First-principles data

We ran transition-state theory on rev-vdW-DF2//r2SCAN+rVV10 on the reaction [C4H10O3Si]H* + MoCl5 → [C4H10O3Si]MoCl4* + HCl at a full inhibitor layer of butyltrihydroxysilane (bound by Si(nBu)(OH)3 → SiC4H11O3* + ½ H2; 5.4 per nm²) on bare W(110) slab (1.48 nm² surface unit cell, gas-phase pressure of 10 Pa) (remark: not checked against measurements; each molecule is taken to wait as the bound ion; from a constrained structure, not a true saddle; the adsorbed precursor is ionized, so this holds only at about one per cell; with estimated vibrations) and found that its log10 of the net turnover frequency in s⁻¹ at 250 °C, neglecting competing reactions is -12.9, its log10 of the net turnover frequency in s⁻¹ at 400 °C, neglecting competing reactions is -9.4 and its log10 of the net turnover frequency in s⁻¹ at 550 °C, neglecting competing reactions is -8.0.